| Formula | Symmetry | Theory | Calculated band gap [eV] | observed |
|---|---|---|---|---|
| AlF$_{6}$LiNa$_{2}$ | Fm$\bar{3}$m | HSE | 9.22 | - |
| CeO$_{6}$Zr$_{2}$ | Immm | HSE | 3.76 | - |
| BaZnH | P4/nmm | r²SCAN+rVV10 | 0.00 | - |
| yttrium monotelluride (YTe) | P6$_{3}$/mmc | r²SCAN+rVV10 | 0.00 | YTe (Fm-3m): band gap = 0 eV (a metal, no gap) |